Simulation summary

## InGaZnO4 with an amorphous structure, reaction Zn-O + H2 → Zn-H + H-O of one molecule with one Zn-O bond, at a representative 2.05 Å Zn–O bond, with the attacked Zn coordinated by 5 O, and the leaving O by 2 In and 2 Zn at 94°, 101° and 118° to that bond
r2SCAN+rVV10 results
remark: not checked against measurements; a learned potential made the glass; the search is unsure in glasses with a metal
energy of the molecule beside the bond before it reacts (relative to the free gas and the empty glass): 1.21 eV

## gaseous V(N(CH3)2)Cl3
ωB97M-V//ωB97X-D3(BJ) results
ground-state spin multiplicity: 2

## F-terminated amorphous HfO2 (6.7 F nm⁻²), N atom (bonded to 2 C and Si, and to Hf of the surface; one of 2 alike) of intact adsorbed SiMe2(NMe2)2, surface concentration Γ = 0.84 nm⁻²
PBEsol ΔSCF on r2SCAN+rVV10 geometries results
remark: its lab check passed, but had no case like this; one small patch, and a learned potential made the glass; the surface is metastable, as it has a lower form
core-level N 1s binding energy (from the vacuum level of the adsorbate-free surface, calibrated to one measured line): 405.33 eV

## acetic acid adsorbed on bare α-Al2O3(1-102), molecular adsorption, coverage 0.82 nm⁻²
RPBE-D3//r2SCAN+rVV10 results
remark: at best metastable, as a reacted form is lower in r2SCAN+rVV10
adsorption energy (negative if bound): -1.51 eV

## H-covered InN(000-1), reaction GaCl(g) + H* → GaHCl* (insertion in a surface bond) at a surface N atom, H on three top atoms in four, 1.30 nm² cell
RPBE//r2SCAN+rVV10 results
remark: not checked against measurements
activation barrier (from the adsorbed state): 1.81 eV
transition-state energy (relative to the separated reactants): 0.98 eV
reverse barrier: 0.88 eV

## uncovered (111) face of palladium, C atom (bonded to H and 2 C, and to Pd of the surface) of intact adsorbed acetylacetone (enol), surface concentration Γ = 0.95 nm⁻²
RPBE ΔSCF on r2SCAN+rVV10 geometries results
remark: its lab check passed, but had no case like this
core-level C 1s binding energy (from the Fermi level, calibrated to one measured line): 284.14 eV

## single Zn adatom on clean ZrN(100), prior to any reaction with the substrate
RPBE results
remark: the same calculation in r2SCAN+rVV10 missed its lab check
binding energy against the free atom (positive if bound): 0.13 eV

## hydroxylated bixbyite In2O3(111) surface with 3.4 bridging OH groups per nm², surface In atom (bonded to 5 O, and to Cl of the adsorbate; 1.3 Å below the adsorbate-free surface's top heavy atom) beside reacted HfCl4 (split into Cl3Hf (on In and O) and Cl (on In)), surface concentration Γ = 0.56 nm⁻²
HSE06 ΔSCF on r2SCAN+rVV10 geometries results
remark: its lab check passed, but had no case like this; its calibration, in a metal, may not carry over; other products may be lower
core-level In 3d5/2 binding energy (from the vacuum level of the adsorbate-free surface, calibrated to one measured line): 448.74 eV

## IrAl [Pm-3m], Cd diffusing by the vacancy mechanism, Ir-site substitutional–vacancy pair, vacancy also on the Ir site
optB86b-vdW on r2SCAN geometries results
remark: not checked against measurements; an upper bound; activation energies built on it missed their lab check
migration barrier (in all three dimensions): 4.35 eV
top of the highest hop in which the guest moves (above the lowest guest-vacancy pair): 1.18 eV

## molybdenum monocarbide [P-6m2], substitutional Ge on the Mo site (Ge_Mo), chemical potentials bounded by the elemental phases or spontaneous vacancy formation, competing compounds not considered
RPBE on r2SCAN geometries results
remark: not checked against measurements
solution energy (Mo-rich, Ge from bulk Ge): 4.95 eV
solution energy (C-rich, Ge from bulk Ge): 4.58 eV

## gaseous TeH(NEt2), name: (diethylamido)hydridotellurium
ωB97M-V//ωB97X-D3(BJ) results
Te 5p share of the extra electron's orbital in the fragmented anion: 95 %
root-mean-square radius of the extra electron's orbital in the fragmented anion: 1.9 Å

## F-43m GaP containing 3.9×10²⁰ cm⁻³ of Si_P defects (1.56% of P sites), periodically repeated neutral dopants, lattice constants fixed at the undoped r2SCAN values, no SOC
TASK on r2SCAN geometries results
remark: the same calculation in HSE06 missed its lab check
calculated change in the band gap on doping (between the host-like band edges): -0.106 eV

## amorphous In-Zn oxide (In:Zn = 1:2), O atom (bonded to 1 In and 3 Zn; 2.65 Å from the defect) at an O vacancy holding one H (charge +1; as H on metal; the missing O was bonded to 1 In and 3 Zn; nearest metals Zn at 1.7 Å, Zn at 2.0 Å, Zn at 2.3 Å, In at 2.8 Å and In at 3.1 Å)
r2SCAN meta-GGA results
remark: not checked against measurements; a learned potential made the glass; includes a lasting rearrangement of the glass; without the cell's charged background, about 0.2 eV higher per unit of positive charge; with the core hole its sign may differ
initial-state O 1s binding-energy shift (relative to its element's mean in the defect-free film): 0.24 eV
initial-state O 1s binding-energy shift (relative to the same atom without the defect): 0.14 eV

## free-standing ZrO2 slab (parent phase: tetragonal P42/nmc, orientation: (112), cation layers: 8), planes indexed using lattice constants 3.6, 3.6, 5.2 Å, after adsorption of 3 HCl on each face of the 37 Å² cell
one-shot HSE06 on r2SCAN+rVV10 orbitals and geometries results
remark: not checked against measurements; the bare film is only metastable; it may have no barrier to the lower form; sensitive to the arrangement of H; only metastable
change in ionisation energy from the bare film (from the bulk band edge, mean of both faces): 1.69 eV

## amorphous HfO2 and amorphous SiO2 between TiN(001) electrodes with 1.7 more O per nm², added O atom (bonded to 5 Ti at 2.08 to 2.24 Å; in the electrode's outer plane against the amorphous HfO2) at O on N's site (in the electrode's outer plane against the amorphous HfO2) in a stack
LAK ΔSCF on r2SCAN geometries results
remark: atoms' shifts narrowly missed their lab check; one small model of the interface; the stack has a lower, rebuilt form; the shift's zero is unsure by a few tenths of an eV
core-level O 1s binding-energy shift (relative to the mean line 3 to 5.5 Å from the metal in the amorphous HfO2 without the defect): -0.63 eV

## second intermediate in the aqueous cleavage of the Si-O bond of Si-OH at a corner of the cube Si8O12, whose other corners bear H (a cluster model of SiO2) by HF, 3 further explicit waters, etchant at 1 mol/L, associative path; at this point: adduct
ωB97M-V/SMD//B3LYP-D4 results
Si-O Wiberg bond order (bond to the leaving group): 0.37
intrinsic atomic orbital charge on the central Si: 1.95 e
intrinsic atomic orbital charge on the leaving O: -0.71 e
Si-F Wiberg bond order (new bond): 0.61

## bare w-ZnO(10-10), ordered monolayer of the carboxylic acid C5H10O2 (R-COOH → RCOO* + H*, R = butyl, H* on a surface anion), 3.98 molecules/nm², 2 per cell
rev-vdW-DF2 results
remark: this kind of calculation missed its lab check; such tilts were far too large
mean tilt of the tails from the surface normal: 51.5 degrees

## transition state for gas-phase ligand exchange between Ru(CH3)2Cl2 and Al(CH3)3 to give Ru(CH3)3Cl and Al(CH3)2Cl, S = 1 pathway, step 2 of 2
ωB97X-D3(BJ) results
magnitude of the imaginary frequency: 87 cm-1
Ru-Al distance (additional bond between the two reactants): 2.53 Å
Ru-Al Mayer bond order (additional bond between the two reactants): 0.30
Ru-C distance (additional bond between the two reactants): 2.59 Å
Ru-C Mayer bond order (additional bond between the two reactants): 0.28
total Hirshfeld charge on the first reactant's atoms: -0.06 e

## H3PO4-promoted aqueous-phase hydrolysis of the Si-Ge linkage in the Si(GeH3)2(OH)-GeH3 cluster representing SiGe, explicit solvation by 3 further H2O, 1 mol dm⁻³ etchant, associative mechanism as an alternative to the lowest route found
LC-ωPBE-D3(BJ)/SMD//B3LYP-D4 results
remark: this method missed its lab check; ωB97M-V's barriers for Ge and SiGe are far above those from measured etch rates
Gibbs energy barrier at 25 °C (largest rise from the reactants or any minimum reached first): 115.3 kJ/mol

## TS-1 of the aqueous Ti–N bond cleavage of Ti(OH)3–NHTi(OH)3 (cluster representing an oxidised TiN_x surface) by H2SO4, 3 further explicit waters, etchant at 1 mol/L, its parts already together, a path on which the metal first binds the new group; at this point: Ti-O forms
B3LYP-D4/C-PCM results
magnitude of the imaginary frequency: 54 cm-1
Ti-O distance (forming bond): 3.023 Å

## ScAl [Pm-3m], Ga diffusing by the vacancy mechanism, initial configuration Ga on Sc site plus V(Sc), ground-state pair has Ga shifted to the Al site
r2SCAN meta-GGA results
Bader charge of Ga (in the lowest state): -1.30 e
magnetic moment of Ga (in the lowest state): 0 μB
relaxation volume (in the lowest state): -17.6 Å³
shortest Ga-Al distance (in the lowest state): 2.83 Å
shortest Ga-Sc distance (in the lowest state): 2.84 Å

## Ni(CH2CHCH2)2* → Ni(CH2CHCH2)* + CH2CHCH2* on the Al/Ni-terminated NiAl(110) surface with 12.8 preadsorbed Al atoms/nm², slab cell with a surface area of 0.94 nm²
r2SCAN+rVV10//rev-vdW-DF2 results
remark: the same calculation in rev-vdW-DF2 missed its lab check on clean surfaces' barriers; the surface itself rearranges; it binds differently on the clean surface
energy of the transition state less that on the clean surface, both relative to the gas: -1.09 eV

## (100) facet of HfF4, reaction Hf(THF)2* + 4 F* → Hf vacancy + HfF4(THF)2(g) at a top Hf atom (originally bonded to 6 F), 1.52 nm² slab cell
r2SCAN+rVV10 results
remark: not checked against measurements
desorption energy of the etch product: 4.42 eV

## Q³ α-cristobalite SiO2(101) surface (4.9 SiOH nm⁻²), band of the symmetric Hf-O stretch of O bonded to two Hf (mixed with the Hf-N stretch of N bonded to two C and Hf; Hf-O stretch of OH bonded to two Hf; one mode per cell) at the reacting site after the step Hf-O-H* + Hf(NMe2)4 → Hf-O-Hf(NMe2)3* + HNMe2 (earlier: HfCl4 binds at O-H and loses Cl as HCl, then H2O replaces the grafted group's Cl with OH, releasing HCl (three times)), 1.6 nm² per periodic cell
r2SCAN+rVV10 results
remark: such values missed their lab check in r2SCAN+rVV10; the product may have lower forms
harmonic wavenumber: 543 cm-1

## oxygen vacancy in amorphous mixed Sn–Zn oxide, metal ratio Sn:Zn = 1:1, mean over 3 sampled sites with 1 Sn + 2 Zn around O, Fermi level at the conduction band bottom, relative to ½O2
HSE06 hybrid DFT results
remark: a learned potential made the glass; not checked against measurements; some of its traps are shallow in r2SCAN, and may ionise in a larger cell
formation energy (charge 0): 2.89 eV

## Pd adatom on freestanding monolayer 1T-PtS2
HSE06 hybrid DFT results
remark: a hybrid suits the metal reservoir poorly; not checked against measurements
formation energy when neutral (from fcc Pd): 1.25 eV

## amorphous In-Ga oxide (In:Ga = 1:2), O atom (bonded to 3 Ga; to 1 In and 3 Ga without the defect; 2.37 Å from the defect) at an O vacancy holding two H (charge +2; as one H on metal and a hydroxyl; the missing O was bonded to 3 Ga; nearest metals Ga at 2.0 Å, Ga at 2.1 Å, Ga at 2.3 Å, Ga at 2.8 Å and Ga at 3.1 Å)
r2SCAN meta-GGA results
remark: such values missed their lab check; a learned potential made the glass
quadrupole coupling C_Q of ¹⁷O: 5.01 MHz
field-gradient asymmetry η: 0.62

## surface reaction CH3CH(CH3)OH_ads → CH3CH(CH3)O_ads + H_ads on Mo(110) with 3.6 × 10¹⁴ cm⁻² of preadsorbed PF3, slab cell with a surface area of 1.12 nm²
r2SCAN+rVV10//rev-vdW-DF2 results
remark: the same calculation in rev-vdW-DF2 missed its lab check on clean surfaces' barriers
activation barrier from the adsorbed reactant: 0.35 eV
energy of the transition state less that on the clean surface, both relative to the gas: -0.21 eV

## precursor complex for the gas-phase ReCl5 + SiCl2 → Re(SiCl3)Cl4 insertion, S = 1
r2SCAN-D4//ωB97X-D3(BJ) results
remark: not checked against measurements; strong spin-orbit coupling is left out
enthalpy at 298 K relative to the separated reactants: -57.9 kJ/mol

## wurtzite aluminium nitride, substitutional B on the Al site neighboring substitutional Sc on the Al site (B_Al–Sc_Al), charge-state-specific ground-state geometry
DD-r2SCAN results
remark: not checked against measurements
lowest principal value of the elastic dipole (positive if it expands the crystal) (charge 0): -7.1 eV
middle principal value of the elastic dipole (positive if it expands the crystal) (charge 0): -3.9 eV
highest principal value of the elastic dipole (positive if it expands the crystal) (charge 0): -1.4 eV

## amorphous phase of In-Ga-Zn-O with 3:1:1 cation stoichiometry, O atom (bonded to 3 In and 1 Ga at 1.85 to 2.59 Å), pristine, quenched model 8
LAK on r2SCAN geometries results
remark: such values missed their lab check; a learned potential made the glass
quadrupole coupling C_Q of ¹⁷O: 2.96 MHz

## amorphous phase of In-Ga-Zn-O with 1:3:6 cation stoichiometry, O atom (bonded to 1 In, 1 Ga and 1 Zn; 3.22 Å from the defect) at interstitial H (charge -1; as H on metal; nearest metals Zn at 1.6 Å, Zn at 1.7 Å, Zn at 2.9 Å, Zn at 3.1 Å and Zn at 3.2 Å)
LAK on r2SCAN geometries results
remark: such values missed their lab check; a learned potential made the glass; usually not the lowest form at this charge; includes a lasting rearrangement of the glass
quadrupole coupling C_Q of ¹⁷O: 5.89 MHz